DFT results

crystal  system  theory  remark  energy relative to the polar orthorhombic Pca2_1 phase [meV per formula unit]
antipolar orthorhombic (Pbca) ZrO2 with Sb on 6.25% of the cation sites and compensating vacancies on 1.56% of the O sites  stress-free, one quasi-random Zr30Sb2O63 cell  LDA  not checked against measurements  -4.7